DFT results

cubic Pa3Sb4 (space group I-43d)
functional: r2SCAN+rVV10
maximum on-site magnetic moment: 0.85 μB
volume magnetization μ_0M: 0.18 T
absolute spin polarisation at the Fermi level: 97 %
E(lowest non-FM order) − E(FM): 6 meV per magnetic atom

trigonal Ge7O48SiTe8Zn8 (space group P312)
functional: r2SCANh
calculated SOC-corrected band gap: 3.89 eV
crystal density: 6.19 g cm⁻³
energy relative to the most stable decomposition products: 17 meV/atom

cubic Ba8MnO24Zr7 (space group Pm-3m)
functional: r2SCAN0
magnetic moment per atom: 0.00 Bohr magnetons per atom

ZnInGaSe4 (space group I-4)
functional: r2SCAN+rVV10
calculated electronic band gap: 1.77 eV

tetragonal Ga4GeSb2Te (space group I-42m), Zn_Ga defect
functional: r2SCAN, against HSE06's band edges
ionisation energy of the defect's deepest level with respect to the closer band edge: 0.05 eV
depth of the impurity acceptor level above the top of the valence band: 0.05 eV

cubic Mo7W(1 1 0) (space group Im-3m)
functional: r²SCAN
surface energy γ: 3.09 J/m^2

CeMg3Pt2 (space group Pmc21)
functional: r²SCAN
atomic volume: 20.6 Å³ per atom

trigonal BiInTe(01-13) (space group P-3m1)
functional: the study of adsorption in HSE06 (starting from r2SCAN+rVV10's structures)
DFT-HSE06 adsorption energy of atomic oxygen: 0.85 eV
DFT-HSE06 adsorption energy of atomic sulfur: 0.04 eV
oxygen adsorption energy minus sulfur adsorption energy with the HSE06 hybrid functional: 0.815 eV

orthorhombic LaMnSi2 (space group Cmcm), neutral v_Mn defect
functional: r²SCAN
change in net magnetic moment per vacancy: 4.1 μB

orthorhombic BeCoNb (space group Imma)
functional: PBEsol
bulk modulus B: 210 GPa

rhombohedral Cu3Ni5 (space group R-3m)
functional: r²SCAN
crystal density: 9.27 g cm⁻³
energy relative to the most stable decomposition products: 15 meV/atom
cohesive energy (E_coh): 4.35 eV/atom
density of states at the Fermi level: 0.84 per eV per atom

monoclinic Cu2In2S3Te (space group C2), Cl_i defect
functional: the study of a defect (r2SCAN, against HSE06's band edges)
E_f(defect) at E_F = (E_V + E_C)/2 for the most favorable chemical potentials: 2.33 eV
formation energy of the interstitial with the Fermi level at midgap, referenced to the pure element: 0.89 eV

orthorhombic B2Be2Mo3 (space group Immm)
functional: r²SCAN
calculated electronic band gap: 0.00 eV

rhombohedral AlGaSb2 (space group R3m), carriers: electrons
functional: HSE06
HSE06 electron effective mass along the lightest direction: 0.07 mₑ
effective mass m* of electrons along the axis of largest mass from the HSE06 hybrid functional: 0.12 mₑ
assured electron density-of-states effective mass (HSE06): 0.08 mₑ
HSE06 Fermi surface complexity factor for electrons: 0.9
assured N_v*K* for electrons (HSE06): 0.9
smallest HSE06-calculated vertical energy difference between the electron band and the next band near the CB edge: 0.95 eV

BiGaO3 (space group R3m), (01-11) surface
functional: r²SCAN
surface energy γ: 1.02 J/m^2

tetragonal Al3As2CuSe2(0 0 1) (space group P-4m2)
functional: r²SCAN
remark: may be polar
surface energy γ: 1.13 J/m^2